First-principles data

DFT-PBEsol run on a-SiO2 with 4.1 surface OH sites per nm², band of the antisymmetric C-H stretch of CH3 bonded to N (mixed with the symmetric C-H stretch of CH3 bonded to C; antisymmetric C-H stretch of CH2 bonded to C and N; the lower in wavenumber of 2 such; one mode per cell) at the reacting site after the step (O)2Hf(NEtMe)2* + H2O → (O)2Hf(NEtMe)(OH)* + HNEtMe (earlier: Hf(NEtMe)4 binds at O-H and loses NEtMe as HNEtMe, then the grafted group loses NEtMe as HNEtMe to another O-H), in-plane cell area of 1.5 nm² (remark: not checked against measurements; one small patch, and a learned potential made the glass; the product may have lower forms; rough, from few k-points) finished: infrared band strength per cell, summed over the two in-plane axes = 2.3 km/mol